formula	symmetry	system	theory	cell volume per atom [Å3/atom]
ordered PbS0.75Se0.25	R-3m, No. 166	under biaxial strain of -3% in the (0001) plane	MACE-MPA-0 (machine-learned potential)	27